Simulation summary

orthorhombic RaCuO2I (Cmcm) was studied in HSE06, where its theoretical smallest direct gap equals 1.63 eV, its crystallographic density Dx equals 5.83 g/cc and its energy relative to competing phases equals 9 meV per atom.
orthorhombic TlCuCl2F (Cmme) was studied in r²SCAN+rVV10, where its theoretical smallest direct gap equals 0.85 eV.